Relaxed structures from a DFT study of these cases:
- N on O's site with added H near the interface of amorphous Al2O3 on amorphous InGaZnO4
- N on O's site near the interface of amorphous Al2O3 on amorphous InGaZnO4

They can include metastable forms and reference structures, such as a clean host or a free molecule. Learned potentials proposed many of the starting structures, and made any amorphous part.

A periodic cell (Al52Ga20HIn20NO157Zn20, charge +4, net moment 2 μB), relaxed in r2SCAN:
271
Lattice="11 0 0 0 11 0 0 0 25.6374" pbc="T T T"
Ga 8.401 3.672 0.05
O 0.389 10.223 0.173
O 7.553 9.564 0.319
In 2.512 3.863 0.418
Zn 3.593 0.434 0.617
O 5.737 7.176 0.669
Zn 6.961 0.38 0.812
O 9.169 5.235 0.843
Ga 5.756 5.27 0.93
In 3.622 7.552 1.042
In 9.462 9.303 1.037
O 5.819 3.22 1.148
O 1.449 7.872 1.124
In 0.065 6.209 1.19
O 3.869 5.296 1.355
O 8.982 2.552 1.475
Zn 10.878 2.781 1.49
O 3.386 9.857 1.692
Zn 1.456 9.818 1.801
O 3.29 2.103 1.853
O 0.988 4.263 2.162
O 0.715 1.143 2.359
Ga 5.104 2.182 2.441
O 9.5 7.594 2.423
O 5.926 0.543 2.531
Zn 8.418 5.818 2.552
O 8.881 10.695 2.608
O 6.4 5.532 2.781
O 4.263 7.564 3.09
Zn 8.481 2.989 3.206
Zn 4.424 4.928 3.225
Ga 2.204 1.684 3.319
Ga 10.422 0.288 3.374
O 0.892 6.664 3.432
O 0.424 9.646 3.491
In 4.306 9.8 3.56
O 9.189 4.607 3.851
Ga 1.138 4.836 3.929
Ga 10.584 7.929 3.869
O 4.784 3.086 4.014
Zn 2.622 7.246 4.086
In 6.206 7.233 4.132
O 6.161 9.274 4.206
In 7.338 10.993 4.226
O 2.951 0.326 4.355
O 3.009 5.335 4.52
O 7.574 2.129 4.571
O 1.742 2.977 4.55
O 10.299 1.273 4.863
O 7.95 6.904 5.171
O 3.051 8.77 5.166
Zn 1.494 9.926 5.165
Ga 6.009 2.532 5.403
Zn 0.036 2.906 5.6
O 0.221 4.902 5.567
H 4.338 6.09 5.665
O 10.646 8.084 5.653
O 5.723 0.727 5.758
In 8.973 5.149 5.824
In 3.239 3.716 5.899
O 8.404 10.249 5.902
O 5.054 6.638 6.044
Zn 3.744 0.525 6.197
O 5.239 3.76 6.518
In 8.756 8.252 6.713
In 9.917 0.457 6.819
Zn 0.443 6.553 6.802
O 0.834 10.627 6.783
In 3.88 8.149 7.06
O 3.13 2.088 7.172
O 10.186 2.574 7.287
O 7.773 4.339 7.385
Zn 6.018 5.255 7.423
O 4.314 10.166 7.429
O 9.595 6.357 7.479
O 1.813 7.735 7.591
In 6.567 10.673 7.588
N 2.68 5.001 7.654
O 6.963 8.585 7.722
O 1.473 5.023 7.947
Ga 0.878 9.321 8.051
O 8.49 0.457 8.344
O 6.09 1.717 8.471
In 8.067 2.553 8.547
O 10.139 8.922 8.53
Ga 4.316 2.248 8.584
Zn 8.678 5.486 8.974
In 0.234 3.03 9.052
O 5.915 5.916 9.184
O 4.267 8.15 9.153
Ga 4.012 10.037 9.37
O 0.08 0.96 9.451
O 2.02 9.613 9.476
O 3.651 0.867 9.651
O 9.359 3.81 9.711
Zn 2.187 7.529 9.659
In 6.397 8.04 9.675
O 5.919 10.205 9.77
O 4.46 3.422 10.053
Ga 9.996 7.873 10.095
Zn 1.757 0.399 10.185
O 1.763 3.659 10.157
O 8.307 7.016 10.188
In 9.447 0.168 10.443
Ga 4.698 5.229 10.4
O 0.452 6.813 10.389
Zn 6.11 1.041 10.501
O 7.956 1.655 10.629
O 3.184 6.334 10.795
Ga 3.064 2.788 11.245
O 9.759 9.309 11.276
In 1.322 5.218 11.646
O 2.193 1.294 11.8
In 9.079 2.968 11.816
O 3.442 9.363 11.816
O 5.46 5.897 11.982
Zn 7.549 6.35 12.008
Ga 4.249 7.496 11.978
O 5.922 8.437 12.006
O 5.215 1.254 12.199
O 10.894 3.73 12.304
O 10.085 0.997 12.448
O 3.041 4.116 12.472
O 8.085 4.63 12.489
Zn 4.986 10.345 12.496
Ga 0.862 1.197 13.007
Ga 9.829 8.901 13.081
O 8.318 7.766 13.243
Ga 2.292 9.11 13.293
O 0.566 8.213 13.352
Zn 4.403 4.894 13.495
O 3.272 7.359 13.502
Ga 5.984 2.023 13.655
O 7.86 2.199 13.739
O 0.844 5.514 13.715
Ga 6.702 8.453 13.797
O 1.43 10.688 13.896
O 5.9 3.807 14.053
Al 0.029 4.003 14.105
Al 7.727 4.113 14.132
O 6.269 10.222 14.069
O 0.724 2.377 14.371
O 9.52 9.987 14.53
Al 0.701 6.964 14.617
In 9.337 1.098 14.826
O 9.405 3.873 14.895
O 7.434 5.623 15.092
O 3.129 9.273 15.068
O 5.341 1.476 15.342
O 4.134 5.722 15.339
Al 3.658 7.548 15.326
O 5.746 7.652 15.257
O 10.214 7.237 15.514
Al 1.92 10.433 15.63
Al 6.196 10.966 15.68
O 3.035 3.411 15.756
O 1.986 6.832 15.777
Al 5.813 5.763 15.903
Al 2.434 5.072 16.045
Al 8.674 6.503 16.041
Al 9.84 8.981 15.973
Al 1.37 2.523 16.081
O 0.643 4.259 16.076
O 7.847 0.342 16.228
O 2.2 1.001 16.279
Al 4.595 2.809 16.345
O 8.224 8.265 16.357
O 0.442 9.665 16.378
O 10.494 1.897 16.565
Al 9.802 3.622 16.719
O 5.729 4.149 16.808
O 5.55 9.793 16.813
Al 6.549 8.269 16.951
O 8.944 5.202 17.237
O 8.07 2.858 17.258
O 3.972 7.701 17.274
O 6.651 6.439 17.425
Al 7.28 4.375 17.651
O 2.708 10.179 17.684
Al 7.92 1.195 17.781
O 4.275 1.941 17.84
O 2.506 5.235 17.819
Al 4.184 9.348 17.829
Al 2.628 1.068 18.1
O 1.534 2.596 18.06
Al 0.96 9.596 18.087
Al 2.732 6.903 18.291
Al 10.88 1.817 18.625
O 10.324 3.553 18.566
Al 1.175 4.333 18.646
O 1.39 7.98 18.61
O 6.497 0.583 18.651
O 6.801 8.565 18.727
O 10.214 9.122 18.651
O 0.867 0.231 18.849
O 9.316 0.859 18.809
O 0.146 5.765 19.02
Al 7.244 6.853 19.168
Al 9.472 5.078 19.307
Al 10.716 7.474 19.346
Al 5.085 1.553 19.375
O 7.495 4.756 19.373
O 8.967 6.86 19.417
O 4.57 9.391 19.619
Al 9.494 10.344 19.69
O 3.37 0.904 19.841
Al 6.414 10.024 19.772
O 3.507 6.775 19.888
O 1.978 4.258 20.297
O 5.891 2.878 20.367
O 5.982 6.45 20.357
O 0.497 1.938 20.53
O 8.011 10.194 20.549
Al 0.991 0.249 20.698
Al 6.133 4.692 20.741
Al 4.848 7.806 20.695
O 5.582 0.396 20.876
Al 3.814 10.518 20.932
Al 2.997 5.525 21.008
O 2.097 9.889 20.996
O 9.75 4.75 21.09
O 0.121 7.536 21.076
O 10.482 10.455 21.123
Al 1.398 3.069 21.454
O 6.179 8.811 21.477
O 4.41 4.645 21.648
Al 6.462 1.761 21.669
Al 1.711 8.194 21.799
Al 0.142 5.815 21.865
O 3.647 8.258 21.997
O 8.153 2.203 22.126
O 1.913 6.341 22.119
Al 7.612 9.536 22.124
Al 8.74 3.928 22.276
O 7.177 4.816 22.268
O 2.794 2.417 22.39
O 0.662 4.079 22.636
Al 10.558 10.132 22.844
O 3.961 10.902 22.779
O 0.951 0.505 22.915
Al 4.153 3.423 22.891
O 9.081 8.973 22.949
O 7.079 0.023 23.109
O 5.593 2.391 23.103
Al 2.617 0.888 23.267
O 0.798 8.869 23.298
O 10.227 6.02 23.395
Al 4.207 7.914 23.611
Al 8.344 1.276 23.667
Al 6.644 5.769 23.67
O 5.083 6.441 23.671
Al 5.414 10.791 23.788
Al 9.396 7.457 23.865
O 9.804 0.395 24.05
O 9.283 3.657 23.997
Al 10.983 4.3 24.213
O 7.673 7.136 24.252
O 5.426 9.099 24.281
O 4.056 3.488 24.676
Al 0.484 0.867 24.766
O 2.9 8.137 24.768
O 2.313 0.885 24.97
Al 5.721 2.651 24.99
O 6.721 4.577 25.041
Al 1.105 8.52 25.025
O 7.486 1.958 25.074
O 0.427 2.648 25.232
Al 6.636 8.232 25.24
O 5.248 0.798 25.269
O 1.092 5.208 25.278
O 10.318 7.873 25.333

A periodic cell (Al52Ga20HIn20NO157Zn20, charge +5, net moment 1 μB), relaxed in r2SCAN:
271
Lattice="11 0 0 0 11 0 0 0 25.6374" pbc="T T T"
Ga 8.405 3.663 0.057
O 0.387 10.206 0.182
O 7.55 9.561 0.329
In 2.522 3.869 0.402
Zn 3.598 0.422 0.607
O 5.756 7.176 0.695
Zn 6.952 0.377 0.804
O 9.166 5.219 0.878
Ga 5.785 5.268 0.93
In 3.634 7.537 1.036
In 9.462 9.301 1.026
O 1.453 7.849 1.141
O 5.829 3.22 1.15
In 0.06 6.2 1.18
O 3.888 5.295 1.344
O 8.995 2.55 1.491
Zn 10.891 2.81 1.474
O 3.394 9.845 1.694
O 3.298 2.109 1.843
Zn 1.463 9.795 1.793
O 0.984 4.301 2.178
O 0.699 1.149 2.337
Ga 5.106 2.191 2.438
O 9.507 7.595 2.43
O 5.919 0.544 2.545
Zn 8.459 5.8 2.602
O 8.886 10.678 2.628
O 6.443 5.516 2.793
O 4.274 7.531 3.099
Zn 8.579 3.018 3.233
Zn 4.424 4.987 3.209
Ga 2.191 1.677 3.275
Ga 10.426 0.295 3.369
O 0.889 6.675 3.512
O 0.447 9.661 3.495
In 4.331 9.804 3.543
O 9.377 4.614 3.894
Ga 10.587 7.964 3.863
O 4.804 3.11 4.019
Ga 1.083 4.843 3.966
In 6.228 7.227 4.123
Zn 2.627 7.257 4.091
In 7.346 0.001 4.212
O 6.173 9.268 4.218
O 2.969 0.353 4.341
O 1.727 2.97 4.511
O 7.623 2.152 4.564
O 3.026 5.34 4.554
O 10.327 1.255 4.882
Zn 1.531 9.995 5.145
O 7.941 6.83 5.197
O 3.065 8.797 5.153
Ga 6.072 2.554 5.399
H 4.342 6.095 5.636
O 10.585 8.119 5.65
O 5.744 0.756 5.742
Zn 0.119 2.854 5.669
In 3.326 3.634 5.745
O 0.359 4.884 5.726
In 9.022 5.104 5.867
O 8.357 10.252 5.929
O 5.055 6.636 6.036
Zn 3.772 0.55 6.173
O 5.268 3.749 6.525
Zn 0.413 6.625 6.727
In 8.718 8.226 6.711
In 9.905 0.432 6.827
O 0.832 10.618 6.779
In 3.905 8.178 7.028
O 3.112 2.131 7.144
O 10.189 2.557 7.309
O 7.775 4.327 7.39
Zn 6.035 5.284 7.396
O 4.332 10.194 7.405
O 9.616 6.341 7.499
O 1.815 7.686 7.557
In 6.586 10.663 7.563
N 3.021 5.092 7.693
O 6.934 8.56 7.716
Ga 0.867 9.284 8.013
O 2.022 5.129 8.262
O 8.481 0.458 8.356
O 6.073 1.699 8.476
O 10.132 8.905 8.512
Ga 4.314 2.229 8.554
In 8.019 2.543 8.567
Zn 8.652 5.484 8.989
In 0.127 2.931 9.146
O 4.268 8.156 9.115
O 5.942 5.911 9.182
Ga 4.029 10.045 9.337
O 2.027 9.595 9.423
O 0.057 0.885 9.472
O 3.63 0.865 9.626
O 9.296 3.796 9.736
Zn 2.207 7.589 9.702
In 6.395 8.039 9.687
O 5.923 10.198 9.751
O 4.372 3.471 9.972
O 1.703 3.741 10.056
Ga 9.992 7.875 10.089
Zn 1.754 0.335 10.193
O 8.309 7.018 10.194
Ga 4.727 5.247 10.41
O 0.464 6.83 10.369
In 9.402 0.149 10.472
Zn 6.09 1.009 10.52
O 7.924 1.64 10.646
O 3.201 6.351 10.78
Ga 3.016 2.835 11.19
O 9.762 9.298 11.282
O 2.113 1.367 11.73
In 1.283 5.268 11.653
O 3.414 9.365 11.804
In 9.044 2.948 11.856
O 5.464 5.896 11.994
Zn 7.556 6.356 12.028
Ga 4.248 7.496 11.989
O 5.906 8.445 12
O 5.171 1.258 12.194
O 10.894 3.715 12.267
O 3.01 4.153 12.418
O 10.06 0.996 12.453
O 8.076 4.631 12.495
Zn 4.942 10.348 12.523
Ga 0.841 1.204 13.001
Ga 9.815 8.907 13.095
O 8.3 7.78 13.243
Ga 2.273 9.1 13.292
O 0.549 8.217 13.359
Zn 4.365 4.889 13.502
O 3.254 7.348 13.494
Ga 5.951 2.022 13.652
O 7.828 2.192 13.732
O 0.775 5.534 13.693
Ga 6.686 8.462 13.806
O 1.444 10.704 13.871
O 5.873 3.808 14.036
Al 0.013 4 14.092
Al 7.702 4.114 14.136
O 6.241 10.23 14.068
O 0.74 2.393 14.352
O 9.508 9.996 14.537
Al 0.668 6.967 14.63
In 9.305 1.104 14.845
O 9.388 3.845 14.878
O 7.421 5.628 15.085
O 3.116 9.269 15.053
O 5.32 1.48 15.34
O 4.122 5.723 15.337
Al 3.643 7.546 15.327
O 5.727 7.656 15.252
O 10.19 7.247 15.529
Al 1.917 10.44 15.62
O 3.027 3.418 15.747
Al 6.173 10.97 15.686
O 1.972 6.825 15.762
Al 5.802 5.767 15.903
Al 9.824 8.993 15.99
Al 1.362 2.526 16.072
O 0.63 4.263 16.054
Al 2.421 5.072 16.051
Al 8.646 6.515 16.055
O 7.824 0.341 16.232
O 2.198 1.007 16.268
Al 4.583 2.814 16.348
O 8.199 8.281 16.349
O 0.44 9.669 16.363
O 10.49 1.898 16.548
Al 9.796 3.621 16.712
O 5.724 4.152 16.801
O 5.531 9.795 16.814
Al 6.532 8.276 16.956
O 8.934 5.196 17.225
O 8.063 2.852 17.252
O 3.958 7.7 17.271
O 6.652 6.446 17.416
Al 7.274 4.368 17.648
O 2.701 10.181 17.671
Al 7.906 1.193 17.788
O 4.266 1.947 17.842
O 2.492 5.235 17.819
Al 4.171 9.345 17.837
O 1.524 2.597 18.05
Al 2.622 1.069 18.093
Al 0.955 9.595 18.073
Al 2.725 6.9 18.299
Al 10.874 1.816 18.626
O 10.318 3.551 18.558
O 1.382 7.981 18.604
O 10.203 9.121 18.629
O 6.484 0.581 18.653
Al 1.171 4.328 18.655
O 6.787 8.564 18.729
O 0.861 0.228 18.84
O 9.311 0.856 18.802
O 0.144 5.76 19.034
Al 7.237 6.853 19.166
Al 9.465 5.075 19.308
Al 10.71 7.474 19.342
Al 5.075 1.554 19.378
O 7.488 4.756 19.368
O 8.963 6.859 19.404
O 4.56 9.389 19.624
Al 9.489 10.339 19.683
O 3.361 0.901 19.838
Al 6.406 10.023 19.776
O 3.503 6.771 19.89
O 1.987 4.246 20.295
O 5.888 2.877 20.369
O 5.979 6.449 20.359
O 0.497 1.933 20.524
O 8.007 10.19 20.547
Al 0.991 0.242 20.685
Al 6.13 4.691 20.742
Al 4.844 7.804 20.698
O 5.576 0.396 20.88
Al 3.81 10.52 20.934
Al 2.995 5.52 21.01
O 2.095 9.886 21
O 9.739 4.749 21.089
O 0.112 7.539 21.073
O 10.481 10.449 21.116
Al 1.401 3.059 21.452
O 6.173 8.811 21.482
Al 6.463 1.759 21.668
O 4.41 4.646 21.656
Al 1.706 8.189 21.798
Al 0.135 5.812 21.854
O 3.642 8.245 22.003
O 8.155 2.198 22.133
O 1.904 6.336 22.113
Al 7.613 9.531 22.122
Al 8.738 3.923 22.281
O 7.175 4.812 22.27
O 2.793 2.408 22.393
O 0.657 4.072 22.625
Al 10.56 10.129 22.84
O 3.958 10.894 22.783
O 0.944 0.5 22.922
Al 4.156 3.413 22.889
O 9.082 8.97 22.948
O 7.081 0.015 23.113
O 5.597 2.383 23.105
Al 2.611 0.877 23.268
O 0.796 8.862 23.301
O 10.231 6.014 23.393
Al 4.205 7.911 23.615
Al 8.343 1.266 23.67
Al 6.647 5.766 23.671
O 5.086 6.441 23.701
Al 5.415 10.785 23.785
Al 9.399 7.453 23.859
O 9.285 3.658 24.005
O 9.802 0.384 24.061
Al 10.986 4.299 24.201
O 7.678 7.133 24.255
O 5.421 9.096 24.293
O 4.064 3.482 24.675
Al 0.481 0.861 24.767
O 2.898 8.13 24.777
O 2.309 0.869 24.974
Al 5.727 2.649 24.988
O 6.733 4.571 25.042
Al 1.104 8.505 25.025
O 7.493 1.952 25.083
O 0.438 2.647 25.227
Al 6.638 8.226 25.242
O 5.252 0.794 25.271
O 1.095 5.203 25.272
O 10.32 7.857 25.336

A periodic cell (Al52Ga20HIn20NO157Zn20, charge +3, net moment 1 μB), relaxed in r2SCAN:
271
Lattice="11 0 0 0 11 0 0 0 25.6374" pbc="T T T"
Ga 8.428 3.621 0.103
O 0.433 10.187 0.15
O 7.605 9.573 0.264
In 2.57 3.855 0.47
Zn 3.631 0.421 0.64
O 5.774 7.187 0.658
Zn 7.134 0.416 0.846
O 9.236 5.183 0.818
Ga 5.797 5.274 0.912
In 9.496 9.267 1.016
O 5.84 3.232 1.116
In 3.669 7.587 1.054
O 1.483 7.859 1.137
In 0.106 6.179 1.195
O 3.918 5.313 1.334
Zn 10.904 2.689 1.506
O 8.992 2.55 1.578
O 3.399 9.854 1.725
O 3.335 2.101 1.853
Zn 1.463 9.829 1.851
O 1.038 4.161 2.166
O 0.793 1.042 2.36
Ga 5.167 2.183 2.42
O 9.422 7.554 2.359
O 6.031 0.578 2.482
Zn 8.475 5.662 2.545
O 8.905 10.744 2.465
O 6.469 5.54 2.748
O 4.278 7.559 3.086
Zn 4.47 4.907 3.206
Ga 2.254 1.673 3.337
Ga 10.435 0.22 3.364
O 0.772 6.583 3.377
Zn 8.769 2.801 3.458
O 0.349 9.568 3.496
In 4.2 9.739 3.675
Ga 10.432 7.852 3.847
O 9.356 4.564 3.885
Ga 1.13 4.783 3.931
O 4.87 3.111 3.965
Zn 2.563 7.179 3.956
In 6.332 7.265 4.038
In 7.325 10.966 4.138
O 6.125 9.287 4.204
O 3.006 0.346 4.358
O 2.995 5.313 4.384
O 10.208 1.526 4.62
O 1.813 2.967 4.589
O 7.558 2.046 4.69
O 8.171 6.978 5.019
O 2.923 8.655 5.135
Ga 5.931 2.479 5.393
Zn 1.193 9.448 5.423
O 8.788 10.092 5.394
H 4.515 6.116 5.477
O 10.744 8.01 5.624
Zn 0.221 2.887 5.689
O 0.362 4.909 5.694
O 5.579 0.695 5.775
In 9.098 5.209 5.822
O 5.261 6.617 5.854
In 3.163 3.94 6.059
Zn 3.521 0.562 6.233
In 9.777 0.566 6.516
O 5.201 3.669 6.576
In 8.813 8.33 6.651
O 0.694 10.748 6.749
Zn 0.512 6.567 6.947
In 3.71 7.942 7.037
O 2.989 2.197 7.22
O 10.227 2.578 7.271
O 7.782 4.412 7.297
Zn 5.988 5.272 7.286
N 3.02 5.732 7.283
O 4.113 10.086 7.365
O 9.606 6.442 7.518
O 1.587 8.095 7.596
O 6.987 8.684 7.584
In 6.317 10.713 7.553
O 8.23 0.598 7.831
O 1.987 5.621 8.119
Ga 0.727 9.644 8.224
In 7.975 2.565 8.4
O 5.995 1.785 8.588
Ga 4.225 2.298 8.595
O 9.993 9.1 8.63
Zn 8.587 5.511 8.922
In 0.131 2.969 9.098
O 5.887 5.927 9.079
O 4.216 8.141 9.143
Ga 3.897 10.011 9.29
Zn 2.044 7.434 9.494
In 6.352 8.058 9.505
O 0.08 0.909 9.566
O 3.614 0.859 9.625
O 9.21 3.787 9.647
O 1.943 9.669 9.608
O 5.842 10.186 9.683
O 4.318 3.525 10.029
O 1.642 3.776 10.092
O 8.207 7.049 10.148
Ga 9.889 7.909 10.079
Ga 4.62 5.338 10.296
Zn 1.816 0.421 10.353
O 0.322 6.826 10.367
Zn 6.103 0.998 10.464
O 8.034 1.494 10.549
In 9.575 0.135 10.719
O 3.104 6.419 10.779
Ga 2.936 2.969 11.22
O 9.731 9.238 11.397
In 1.233 5.335 11.618
In 8.931 2.994 11.732
O 2.209 1.44 11.872
O 5.403 5.934 11.897
Ga 4.196 7.562 11.942
O 3.404 9.414 11.886
Zn 7.435 6.384 11.959
O 5.887 8.469 12.046
O 5.293 1.226 12.187
O 10.787 3.735 12.151
O 2.92 4.25 12.483
O 8.047 4.676 12.473
Zn 5.002 10.343 12.507
O 10.12 1.038 12.631
Ga 0.928 1.262 13.133
Ga 9.8 8.786 13.186
O 8.266 7.7 13.285
Ga 2.28 9.11 13.349
O 0.576 8.202 13.424
Zn 4.37 4.961 13.455
O 3.288 7.345 13.514
Ga 5.96 2.048 13.655
O 7.844 2.239 13.723
O 0.69 5.527 13.7
Ga 6.665 8.444 13.819
Al 10.911 3.996 13.902
O 5.865 3.841 14.005
O 1.443 10.719 13.954
Al 7.71 4.142 14.121
O 6.278 10.222 14.103
O 0.878 2.601 14.343
O 9.499 9.926 14.587
Al 0.68 6.934 14.673
In 9.283 1.043 14.805
O 9.424 3.941 14.873
O 7.413 5.615 15.114
O 3.107 9.251 15.107
O 5.342 1.486 15.346
Al 3.663 7.532 15.339
O 5.726 7.647 15.286
O 4.138 5.71 15.36
O 10.207 7.234 15.572
Al 1.924 10.431 15.693
Al 6.185 10.966 15.703
O 3.037 3.408 15.818
O 1.992 6.788 15.783
Al 5.805 5.744 15.933
Al 1.345 2.544 16.11
Al 2.48 5.064 16.119
Al 8.661 6.485 16.064
Al 9.831 8.971 16.066
O 7.838 0.32 16.243
O 2.185 1.018 16.3
O 10.478 1.898 16.404
Al 4.59 2.791 16.379
O 0.679 4.274 16.42
O 8.207 8.24 16.394
O 0.445 9.663 16.42
Al 9.818 3.601 16.717
O 5.734 4.122 16.818
O 5.541 9.793 16.833
Al 6.529 8.255 16.971
O 8.072 2.828 17.237
O 8.925 5.171 17.244
O 3.971 7.706 17.294
O 6.632 6.424 17.447
Al 7.286 4.337 17.661
O 2.704 10.184 17.69
Al 7.942 1.178 17.792
O 4.281 1.91 17.866
O 2.605 5.239 17.879
Al 4.182 9.35 17.855
Al 2.625 1.059 18.136
O 1.511 2.537 18.133
Al 0.965 9.588 18.129
Al 2.76 6.908 18.337
Al 1.138 4.344 18.5
O 10.275 3.492 18.594
O 1.402 7.971 18.632
O 10.201 9.087 18.635
O 6.519 0.568 18.661
O 6.803 8.549 18.741
O 9.35 0.838 18.807
Al 10.909 1.817 18.808
O 0.866 0.194 18.933
O 0.111 5.755 18.919
Al 7.244 6.835 19.179
Al 9.471 5.049 19.31
Al 10.716 7.437 19.346
Al 5.101 1.525 19.401
O 7.497 4.725 19.379
O 8.963 6.836 19.445
O 4.58 9.376 19.634
Al 9.521 10.32 19.696
Al 6.431 10.004 19.789
O 3.382 0.879 19.869
O 3.514 6.787 19.931
O 1.912 4.283 20.272
O 5.911 2.849 20.381
O 5.991 6.428 20.369
O 0.486 1.903 20.606
O 8.035 10.185 20.552
Al 4.872 7.789 20.724
Al 1.012 0.21 20.8
Al 6.146 4.666 20.751
O 5.604 0.373 20.882
Al 2.991 5.496 20.996
O 2.122 9.838 21.004
Al 3.832 10.487 20.958
O 9.788 4.724 21.084
O 0.159 7.473 21.068
O 10.493 10.398 21.142
Al 1.416 3.078 21.448
O 6.212 8.8 21.473
O 4.412 4.618 21.624
Al 6.494 1.731 21.686
Al 1.743 8.154 21.812
Al 0.173 5.77 21.896
O 3.681 8.253 22.02
O 8.187 2.197 22.109
Al 7.637 9.534 22.134
O 1.947 6.309 22.153
Al 8.773 3.924 22.286
O 7.205 4.805 22.265
O 2.817 2.414 22.377
O 0.68 4.046 22.663
O 3.999 10.9 22.789
O 1.012 0.455 22.881
Al 4.175 3.419 22.895
Al 10.571 10.076 22.862
O 9.096 8.939 22.957
O 7.11 0.041 23.098
O 5.626 2.396 23.105
Al 2.661 0.893 23.277
O 0.819 8.824 23.301
O 10.213 5.965 23.394
Al 4.243 7.892 23.627
Al 8.406 1.304 23.664
Al 6.68 5.753 23.675
O 5.113 6.414 23.653
Al 5.451 10.787 23.811
Al 9.42 7.419 23.874
O 9.847 0.37 24.025
O 9.297 3.58 24.003
Al 0.003 4.208 24.252
O 7.698 7.122 24.255
O 5.467 9.085 24.265
O 4.072 3.472 24.673
Al 0.521 0.819 24.771
O 2.936 8.133 24.775
O 2.344 0.867 24.972
Al 5.739 2.631 24.993
O 6.774 4.571 25.037
Al 1.142 8.506 25.042
O 7.533 1.936 25.092
O 0.409 2.579 25.235
Al 6.68 8.237 25.237
O 5.272 0.798 25.269
O 1.114 5.145 25.291
O 10.363 7.835 25.325
